DFT results

## hexagonal-diamond Ge in P63/mmc, (11-20) surface, 6.0 Å film, hydrogen-capped
DFT (r2SCAN) results
remark: doubtful: it includes the strain energy of another functional's geometry
E<sub>surf</sub> with the bulk solid and H<sub>2</sub> molecules as reference states: 0.360 J/m^2

## (10-10)-oriented wurtzite Si<sub>0.5</sub>Ge<sub>0.5</sub> surface, 10.3 Å film, hydrogen-capped
DFT (PBE) results
E<sub>surf</sub> with the bulk solid and H<sub>2</sub> molecules as reference states: 0.200 J/m^2

## (1 1 0)-oriented zinc-blende Si<sub>0.5</sub>Sn<sub>0.5</sub> surface, 6.4 Å film, hydrogen-capped
DFT (PBEsol) results
E<sub>surf</sub> with the bulk solid and H<sub>2</sub> molecules as reference states: 0.310 J/m^2

## (1 1 0)-oriented 3C-SiC surface in #216, 9.3 Å film, hydrogen-capped
DFT (r2SCAN) results
remark: doubtful: it includes the strain energy of another functional's geometry
E<sub>surf</sub> with the bulk solid and H<sub>2</sub> molecules as reference states: -0.067 J/m^2